DFT results

[PBEsol] HoIn intermetallic in Pm-3m, #221, (111) face: E_surf = 1.18 J/m²
[PBEsol] hafnium nitride (Hf₁₁N₁₂) in P-1, #2, (2-30) face: E_surf = 1.67 J/m²